Computed values

Within r2SCAN meta-GGA, Ge(SeO3)2(0 1 1) (P21/c, #14) (O-terminated, with Se and O beneath) is found to have a filled surface-state level above Ev of 0.58 eV, a surface LUMO depth below the bulk conduction band minimum of 0.64 eV and a tensile surface stress τ averaged over in-plane directions of 1.3 N/m.